DFT (LDA) gives Ca2MgN2 in Cc an energy of mixing from Ca3N2 and Mg3N2 in the R-3c structure of 42.63 meV/atom.